With PBE+D3(BJ), we obtain for a Cl substitutional on Se (Cl_Se) (next to 2 Mo and 1 W) in NbW₂MoSe₈ in #25 (1 out of 16) a substitution energy of 0.29 eV.
With GGA-PBEsol, we obtain for a Se substitutional on As (Se_As) in iron arsenic sulfide in #14 (1 out of 12) a substitution energy of 0.45 eV.
Calculations on a Sn substitutional on Al (Sn_Al) (site 1 of 2) in InAl₂P₃ in #156 (1 out of 8) with MACE-MPA-0 (machine-learned potential) yield a substitution energy of 1.41 eV.
With DFT-LDA, we obtain for Co substituting for Ni in LaNiSi in I41md (under -1.5% of biaxial strain in the (001) plane (on the ordered crystal's own axes), 1 in 10) (remark: doubtful: it includes the strain energy of another functional's geometry) a substitution energy of 0.43 eV.